DFT results

HSE06 run on monoclinic HfO₂, Ti_Hf-Zr_Hf pair, charge -2, spin 1, about C1 symmetry, nucleus: Hf with 7 O at 2.05 to 2.25 Å, 4.02 Å from the atom with the most spin (remark: hardly checked against measurements for such a metal; the isotropic part lacks core polarization) finished: smallest-magnitude principal value of the ¹⁷⁷Hf hyperfine tensor = 2.00 MHz, intermediate-magnitude principal value of the ¹⁷⁷Hf hyperfine tensor = 2.04 MHz, hafnium-177 hyperfine interaction tensor eigenvalue farthest from zero = 2.57 MHz
HSE06 run on HfZrO4 [Pc], Sr on Hf's site next to W on Hf's site, polar orthorhombic phase, Hf and Zr in alternate (001) planes, charge -2, spin 1, about C1 symmetry, nucleus: Hf with 7 O at 2.04 to 2.24 Å, 3.47 Å from the atom with the most spin (remark: hardly checked against measurements for such a metal; the isotropic part lacks core polarization) finished: smallest-magnitude principal value of the ¹⁷⁷Hf hyperfine tensor = 6.57 MHz, intermediate-magnitude principal value of the ¹⁷⁷Hf hyperfine tensor = 6.99 MHz, hafnium-177 hyperfine interaction tensor eigenvalue farthest from zero = 7.69 MHz